Computed values

crystal  system  method  remark  E_seg at the most stable site (reference: most stable site in bulk Ir, negative = bound) [eV]
B at the Σ11 (113)[1-10] symmetric tilt grain boundary in fcc Ir  1.17 solute atoms per nm²  r²SCAN  this method missed its lab check  -1.12